1. amorphous SiO2 with 4.1 Si-CH3 per nm², one impact of a neutral 25 eV Ar atom, incident along the normal, aimed at a point 0.1 Å from the middle of the widest gap between the top atoms, on a line that passes 1.83 Å from O 1.7 Å below the top and 1.53 Å from O 2.5 Å below the top, slab at 0 K: r2SCAN molecular dynamics (remark: not checked against measurements; one trajectory, not a mean; a learned potential made the glass) exit angle of the scattered Ar from the surface normal 25 degrees, deflection angle of the reflected Ar from its incoming direction 155 degrees